Simulation summary

Compound, Case, Theory, Remark, "Log10 of the Eyring rate per bond in s⁻¹ (80 °C, 1 mol/L of etchant)"
aqueous-phase oxidation by the HO2⁻ anion of the Si-Si bond in Si(OH)F-Si on a silicon (100) surface modeled by an edge of a ten-atom silicon cage with H termination, "3 further explicit waters, etchant at 1 mol/L, multistep oxidation", PBE0-D3(BJ)/SMD//B3LYP-D4, "this method missed its lab check; the change with temperature is unreliable; rough, as its top isn't a saddle", 5.9
Si-Si scission by HF(aq) (Si model cluster: Si(OH)3-SiH2OH), "3 further explicit waters, etchant at 1 mol/L, associative path", DLPNO-CCSD(T)/CBS//B3LYP-D4 plus ωB97M-V/SMD solvation, this method missed its lab check; the change with temperature is unreliable, -2.4